Calculated properties

MgRh3(SO4)6 [R3] was studied in r²SCAN, where its bulk modulus B_0 equals 64 GPa. Within r²SCAN, CaPt2GaAl [I-4m2] is found to have a 5d-projected electron count per Pt site in the occupied bands of 9.1, a Pt 5d-band center vs. E_F (occupied states) of -3.79 eV, a 4s-projected electron count per Ga site in the occupied bands of 1.2, a Ga 4s-band center vs. E_F (occupied states) of -7.06 eV, a 4p-projected electron count per Ga site in the occupied bands of 2.3 and a Ga 4p-band center vs. E_F (occupied states) of -4.04 eV. Within r²SCAN, CaZn4Ga3 [P4/mmm] is found to have an unscreened plasma energy of the conduction electrons of 6.10 eV, a minimum unscreened ħω_p over polarizations of 5.29 eV, a ħω of the lowest plasmon of 12.90 eV, a Q_LSP (−ε′/ε″) at 633 nm of 0.04, an opaque-surface solar absorptance α_sol of 34 % and a luminous transmittance T_lum for a 10 nm thin film of 26 %. C12H36AlCl3O6S6 [R-3] was studied in r2SCAN + spin-orbit coupling, where its SOC-corrected r2SCAN band gap equals 4.41 eV. Within r2SCAN+rVV10, C6H16Cl2N2O3 [P21] is found to have an electron band mass of 1.10 m0. Within r²SCAN, YPdGe3 [Cmmm] is found to have a ρ × λ (worst axis) of 63.6 ×10⁻¹⁶ Ω m². PrTbH2I4 [P-6m2] was studied in r2SCAN+rVV10, where its hole eff. mass (ab plane) equals 1.5 m0 and its c-axis hole effective mass equals 2.2 m0. Within r2SCAN+rVV10 shifted to the HSE06 gap, C15H9ClO [P21] is found to have a theoretical energy difference ΔE (absorption onset minus band gap) of 0.01 eV, a photon energy at which the direct absorption coefficient reaches 10 μm⁻¹ of 3.18 eV, a linear absorption coefficient (direct transitions, 589 nm) of 0.00 per μm and a limiting efficiency of a 0.5-micrometre-thick solar cell based on the direct absorption spectrum of 12.6 %. Within r2SCAN+rVV10, Rb3PaV2Te6 [C2/m] is found to have a formation energy of -1.02 eV atom⁻¹. Within r²SCAN, Ba7Al13 [P-3m1] is found to have an absorption cross section per unit volume of a small sphere in water from 400 to 700 nm of 15 μm²/μm³ and an absorption cross section per unit volume of a small sphere in water from 700 to 1350 nm of 5.2 μm²/μm³. Ni17S18 [R-3m] was studied in r²SCAN, where its Fermi-level density of states equals 0.35 per eV per atom. Ba2Pt4Zn3Ge [P-4m2] was studied in r²SCAN, where its lightness in the CIE L*a*b* color space equals 78, its a* (CIELAB colour) equals 6, its CIELAB b* (+ yellow, − blue) equals 6 and its chroma (C*_ab) equals 8.